DFT results

Compound  Symmetry  Functional  Result
Ir1 Mg1 O6 Sr1  P312  MACE-MPA-0 (machine-learned potential)  G_VRH 28.16 GPa; VRH-averaged elastic modulus E 75.27 GPa; single-crystal elastic constant C11 127.8 GPa; single-crystal elastic constant C12 66.87 GPa; single-crystal elastic constant C13 54.22 GPa; single-crystal elastic constant C33 96.06 GPa
Ru5 Sc4 Zr1  P4/mmm  PET-OMAD-S (machine-learned potential)  G_VRH 55.93 GPa; VRH-averaged elastic modulus E 148.9 GPa; single-crystal elastic constant C11 259.0 GPa; single-crystal elastic constant C12 94.29 GPa; single-crystal elastic constant C13 92.14 GPa; single-crystal elastic constant C33 252.0 GPa
Cd2 Hg1 Te3  Cmc2₁  PBEsol  G_VRH 13.74 GPa; VRH-averaged elastic modulus E 37.12 GPa; ΔH_mix relative to CdTe (P63mc) and HgTe (P63mc) 3.660 meV per atom; Poisson's ratio from the Hill-averaged bulk and shear moduli 0.351; longitudinal sound velocity v_l (polycrystalline) 3.031 km s⁻¹; polycrystalline transverse sound velocity 1.453 km s⁻¹
Cd1 Hg1 S1 Te3 Zn2  Amm2  MACE-MPA-0 (machine-learned potential)  G_VRH 16.85 GPa; VRH-averaged elastic modulus E 44.48 GPa; ω_max(Γ) of the simulation cell 222.2 1/cm; ΔH_mix relative to CdHg₃STe₃ (Amm2) and CdZn₃STe₃ (Amm2) 13.53 meV per atom; Poisson's ratio from the Hill-averaged bulk and shear moduli 0.320; longitudinal sound velocity v_l (polycrystalline) 3.298 km s⁻¹
TiNi4Al5  P4/mmm  PET-OMat-S (machine-learned potential)  G_VRH 75.03 GPa; VRH-averaged elastic modulus E 191.9 GPa; single-crystal elastic constant C11 201.7 GPa; single-crystal elastic constant C12 106.3 GPa; single-crystal elastic constant C13 122.8 GPa; single-crystal elastic constant C33 193.7 GPa
Ag2 Ca1 S4 Sn1  I-42m  PBEsol  G_VRH 8.88 GPa; VRH-averaged elastic modulus E 25.21 GPa; single-crystal elastic constant C11 70.06 GPa; single-crystal elastic constant C12 63.67 GPa; single-crystal elastic constant C13 48.49 GPa
Cu1 Na1 S4 Sn1 Zn1  I-4  PET-MAD-S 1.6 (machine-learned potential)  G_VRH 18.07 GPa; VRH-averaged elastic modulus E 48.96 GPa; ΔH_mix relative to Na₂ZnSnS₄ (I-42m) and Cu₂ZnSnS₄ (I-42m) 26.18 meV per atom; Poisson's ratio from the Hill-averaged bulk and shear moduli 0.354; longitudinal sound velocity v_l (polycrystalline) 4.626 km s⁻¹; polycrystalline transverse sound velocity 2.196 km s⁻¹
Br6 Cs1 Mn1 Sc1  P312  PBEsol  G_VRH 5.76 GPa; VRH-averaged elastic modulus E 15.29 GPa; single-crystal elastic constant C11 27.48 GPa; single-crystal elastic constant C12 11.51 GPa
Co2PdNi  P-6m2  EAM (force field)  G_VRH 54.71 GPa; VRH-averaged elastic modulus E 147.6 GPa; single-crystal elastic constant C11 247.1 GPa; single-crystal elastic constant C12 145.0 GPa; single-crystal elastic constant C13 105.9 GPa; single-crystal elastic constant C33 261.0 GPa
Cd1 Se4 Sn3  R-3m  PBEsol  G_VRH 24.95 GPa; VRH-averaged elastic modulus E 65.68 GPa; single-crystal elastic constant C11 93.95 GPa; single-crystal elastic constant C12 41.72 GPa; single-crystal elastic constant C13 46.53 GPa; single-crystal elastic constant C33 79.66 GPa
Ge5 O24 Si1 Zn12  P1  PBEsol  G_VRH 29.41 GPa; VRH-averaged elastic modulus E 81.48 GPa; ω_max(Γ) of the simulation cell 892.7 1/cm; ΔH_mix relative to Zn₂SiO₄ (R-3) and Zn₂GeO₄ (R-3) 1.362 meV per atom; Poisson's ratio from the Hill-averaged bulk and shear moduli 0.385; longitudinal sound velocity v_l (polycrystalline) 5.798 km s⁻¹
Al1 Ga1 O2 Sc6  Fmmm  SevenNet-l3i5 (machine-learned potential)  G_VRH 26.48 GPa; VRH-averaged elastic modulus E 71.82 GPa; ω_max(Γ) of the simulation cell 401.5 1/cm; ΔH_mix relative to Sc₃GaO (Pmmm) and Sc₃AlO (Pmmm) 2.830 meV per atom; Poisson's ratio from the Hill-averaged bulk and shear moduli 0.356; longitudinal sound velocity v_l (polycrystalline) 5.551 km s⁻¹